Calculations on WMoAl10 (space group P312) (+0.75% uniaxial strain along [1-100]) with DFT (r2SCAN) yield a V/N of 15.2 Å3/atom.

With PET-OMat-S (machine-learned potential), we obtain for niobium titanium molybdenum nitride (NbTiMoN₃) (space group Amm2, No. 38) a V/N of 10.3 Å3/atom.

Calculations on Si₂GeC (space group P4̄m2, No. 115) with SevenNet-0 (machine-learned potential) (remark: doubtful: it relaxed to a cell whose proportions differ from the given one's by over 8%) yield a V/N of 14.8 Å3/atom.

With DFT (PBE), we obtain for Hf2Zr (space group P-3m1) (at 1 GPa) a V/N of 22.6 Å3/atom.